* La2Pd2Sn [P4/mbm, no. 127]: r2SCAN heat of formation -1.0 eV per atom
* KF3 [R-3m]: r2SCAN V/N 21 Å³ per atom
* LiHCO3·H2O [P-1, no. 2]: r²SCAN+rVV10 magnetization M 0.0 Bohr magnetons per atom
* Tl6PbI10 [P-31c, no. 163]: HSE06, on r²SCAN+rVV10's cells volume deformation potential aV of the HSE06 bandgap 4.08 eV, HSE06 gap pressure coefficient ∂Eg/∂p -209.0 meV per GPa